{"formula": "W2MoSi6", "sg": "C2/m, #12", "xc": "SevenNet-l3i5 (machine-learned potential)", "volume [Å3/atom]": 13.7}
{"formula": "SrCaTiO4", "sg": "I4mm, #107", "case": "-3% biaxial strain parallel to (001)", "xc": "RPBE", "hole conductivity effective mass (directional harmonic mean) [m_e]": 1.436}
{"formula": "ScPb2BiO6", "sg": "Fm-3m, #225", "case": "lattice fixed to that of ScPb2SbO6", "xc": "PBE", "calculated energy band gap [eV]": 2.20}
{"formula": "MgLa2MoO6", "sg": "R-3, #148", "xc": "SevenNet-l3i5 (machine-learned potential)", "volume [Å3/atom]": 13.0}
{"formula": "SnGeS2", "sg": "Pmn21", "xc": "GW (G0W0@PBE)", "calculated lowest direct bandgap [eV]": 1.480}
{"formula": "Mn3NCl3", "sg": "Pm-3m, #221", "xc": "PET-OMat-S (machine-learned potential)", "volume [Å3/atom]": 17.5}
{"formula": "PbCd5S2Se4", "sg": "Cm, #8", "xc": "LDA", "calculated lowest direct bandgap [eV]": 1.111}
{"formula": "CoCuHg2", "sg": "P4/mmm, #123", "xc": "PBE", "calculated energy band gap [eV]": 0.00}
{"formula": "Pd2AgAu", "sg": "Fm-3m", "xc": "LDA", "remark": "doubtful", "mean density of states in a window of roughly ±0.2 eV centred on EF [states/eV per atom]": 0.559, "average Fermi velocity [10⁵ m/s]": 3.569}
{"formula": "In3BP2As2", "sg": "Cm, #8", "xc": "GFN1-xTB (tight binding)", "volume [Å3/atom]": 22.8}
{"formula": "Fe4Al13Si4", "sg": "F-43m, #216", "xc": "PBE", "highest spin moment of any atom [μB]": 0.000}
{"formula": "Fe2CoPt", "sg": "Pmm2, #25", "case": "-0.8% biaxial strain parallel to (001)", "xc": "PBE", "net magnetic moment μ [Bohr magnetons per atom]": 1.95}
{"formula": "ordered W0.75Mo0.25S2", "sg": "P-6m2, #187", "case": "+2.4% biaxial strain parallel to (0001)", "xc": "PBE+D3(BJ)", "hole conductivity effective mass (directional harmonic mean) [m_e]": 0.586, "strain-induced change in total energy [meV atom⁻¹]": 17.34, "⟨σ∥⟩ (tension positive) [GPa]": 6.563}
{"formula": "Au2CuClBr2", "sg": "P3m1, #156", "xc": "SevenNet-l3i5 (machine-learned potential)", "remark": "doubtful: it includes the strain energy of another functional's geometry", "ΔHf [eV per atom]": 0.07}
{"formula": "Zn2Ta2O7", "sg": "Fd-3m", "xc": "HSE06@PBE", "calculated energy band gap [eV]": 3.20}
{"formula": "ZrSSe", "case": "freestanding sheet", "xc": "r2SCAN", "calculated lowest direct bandgap [eV]": 1.182}
{"formula": "scandium(II) hydride (ScH2)", "sg": "Fm-3m, #225", "case": "lattice fixed to that of LuH2", "xc": "SevenNet-l3i5 (machine-learned potential)", "lowest optical-branch frequency at the BZ center (negative for an imaginary mode) [cm⁻¹]": 764.1}
{"formula": "Ruddlesden-Popper Sr2TiO4", "sg": "I4/mmm", "case": "at 15 GPa", "xc": "PBEsol", "calculated lowest direct bandgap [eV]": 2.155}
{"formula": "tungstenite (tungsten(IV) sulfide)", "sg": "P6_3/mmc, #194", "experimental value": "band gap 1.35 eV (layer-type)", "xc": "PBEsol", "calculated energy band gap [eV]": 0.99}
{"formula": "La2VFeO6", "sg": "P21/c", "xc": "PBE+U", "unit cell dimension a [Å]": 5.574, "b-axis length [Å]": 5.679, "unit-cell edge length c [Å]": 9.690, "∠(a, c) of the conventional cell [degrees]": 125.1}
{"formula": "AuGaSeTe", "sg": "R3m, #160", "xc": "BLYP", "volume [Å3/atom]": 31.9}
{"formula": "HgVSbO4", "sg": "P4_322, #95", "xc": "r2SCAN", "highest spin moment of any atom [μB]": 0.000}
{"formula": "Cd2HfSnO6", "sg": "I4/m", "xc": "PBE", "calculated energy band gap [eV]": 1.12}
{"formula": "VW2N3", "sg": "P-6m2, #187", "xc": "rSCAN", "mean density of states in a window of roughly ±0.2 eV centred on EF [states/eV per atom]": 0.477}
{"formula": "In3GaSe3S", "sg": "P3m1, #156", "case": "+1.5% biaxial strain parallel to (0001)", "xc": "PBE+D3(BJ)", "remark": "doubtful: the gap is so narrow that the bands may be inverted", "hole conductivity effective mass (directional harmonic mean) [m_e]": 0.090}
{"formula": "1T-nickel ditelluride", "xc": "r2SCAN+rVV10", "mean density of states in a window of roughly ±0.2 eV centred on EF [states/eV per atom]": 0.511, "average Fermi velocity [10⁵ m/s]": 5.875}
{"formula": "ordered AlP0.75As0.25", "sg": "Cm, #8", "case": "under uniaxial strain of -1.2% in the [010] direction", "xc": "GFN1-xTB (tight binding)", "volume [Å3/atom]": 21.3}
{"formula": "MnBiSbTe4", "case": "freestanding sheet", "xc": "LDA", "electron affinity [eV]": 4.54}
{"formula": "ordered Ag2Sb0.5As0.5", "sg": "P4mm, #99", "xc": "PBE", "mean density of states in a window of roughly ±0.2 eV centred on EF [states/eV per atom]": 0.424}
{"formula": "gallium monotelluride (GaTe)", "case": "freestanding sheet, +1.6% equibiaxial in-plane strain", "xc": "PBE", "electron affinity [eV]": 4.00}
{"formula": "CaSnNP", "sg": "R3m, #160", "xc": "PBEsol", "mean density of states in a window of roughly ±0.2 eV centred on EF [states/eV per atom]": 0.114}
{"formula": "SnGe2S3", "sg": "P4/mmm, #123", "xc": "r2SCAN", "volume [Å3/atom]": 21.4}